Computed values

r2SCAN+rVV10 gives KBiFe2O5 in Pbcn an average volume per atom of 14.7 Å³/atom.
HSEsol gives Rb2BiCuCl6 in #87 an average volume per atom of 27.1 Å³/atom.
r2SCAN meta-GGA predicts that Ca3Zn7Si5 in I4mm has an average volume per atom of 17.9 Å³/atom.
r2SCAN meta-GGA predicts that Tc2Al in #139 has an average volume per atom of 13.9 Å³/atom.
r2SCAN meta-GGA predicts that AgAu2Zn in #59 has an average volume per atom of 16.6 Å³/atom.
r2SCAN+rVV10 predicts that KMnO2 in I-42d has an average volume per atom of 14.2 Å³/atom.
r2SCAN meta-GGA gives LiLuSn2N4 in #10 an average volume per atom of 12.0 Å³/atom.
DFT (PBE) predicts that potassium lutetium tetrafluoride in #88 has an average volume per atom of 15.8 Å³/atom.